Computed values

With MACE-MPA-0 (machine-learned potential), we obtain for Hg4S3Se [P3m1] a Voigt–Reuss–Hill shear modulus of 13.97 GPa, a polycrystalline Young's modulus (Hill) of 38.00 GPa, a C11 of 64.67 GPa, a C12 of 38.62 GPa, a C13 of 30.98 GPa and a C33 of 78.39 GPa. Calculations on Zr3HfC3N [R3m] with PET-OMat-S (machine-learned potential) yield a Voigt–Reuss–Hill shear modulus of 162.1 GPa, a polycrystalline Young's modulus (Hill) of 391.9 GPa, a C11 of 439.2 GPa, a C12 of 115.1 GPa, a C13 of 120.6 GPa and a C33 of 426.3 GPa. Calculations on fcc titanium with EAM (force field) yield a Voigt–Reuss–Hill shear modulus of 34.01 GPa, a polycrystalline Young's modulus (Hill) of 91.49 GPa, a C11 of 119.8 GPa, a C12 of 87.77 GPa, a C44 of 55.96 GPa and a Hill-averaged Poisson ratio of 0.345. Measurements on Ti (hcp, P63/mmc) find a Young's modulus of 116 GPa and a Poisson's ratio of 0.33. Measurements on Ti (phase not stated) find a shear modulus of 44 GPa (298 K, from measured Young's modulus and Poisson's ratio, impulse excitation). With PET-OMat-S (machine-learned potential), we obtain for GaAl5P3As3 [Cm] a Voigt–Reuss–Hill shear modulus of 42.97 GPa, a polycrystalline Young's modulus (Hill) of 107.7 GPa, a Hill-averaged Poisson ratio of 0.253, an empirical-model Hv of 6.488 GPa, a longitudinal sound velocity v_l (polycrystalline) of 6.310 km s⁻¹ and an aggregate shear-wave velocity V_S of 3.630 km s⁻¹. Calculations on ordered HgS0.8Se0.2 [I-4m2] with Stillinger-Weber (force field) yield a Voigt–Reuss–Hill shear modulus of 22.94 GPa, a polycrystalline Young's modulus (Hill) of 61.53 GPa, a C11 of 98.29 GPa, a C12 of 42.63 GPa, a C13 of 53.16 GPa and a C33 of 87.38 GPa. Calculations on SbInSe2Te [R3m] with PET-OMAD-S+D3(BJ) (machine-learned potential) yield a Voigt–Reuss–Hill shear modulus of 17.27 GPa, a polycrystalline Young's modulus (Hill) of 46.53 GPa, a C11 of 79.90 GPa, a C12 of 38.39 GPa, a C13 of 41.08 GPa and a C33 of 59.74 GPa. With PBE, we obtain for B1 aluminium nitride a Voigt–Reuss–Hill shear modulus of 219.8 GPa, a polycrystalline Young's modulus (Hill) of 508.1 GPa, a C11 of 418.0 GPa, a C12 of 160.5 GPa and a C44 of 314.4 GPa. When AlN (P63mc) is measured, the shear modulus is 137 GPa (ceramic, 298 K, hot-pressed) and the Young's modulus is 350 GPa (typical value). With MACE-MPA-0 (machine-learned potential), we obtain for wurtzite aluminium phosphide [P6_3mc] a Voigt–Reuss–Hill shear modulus of 43.04 GPa, a polycrystalline Young's modulus (Hill) of 111.7 GPa, a C11 of 152.6 GPa, a C12 of 69.28 GPa, a C13 of 50.73 GPa and a C33 of 180.5 GPa.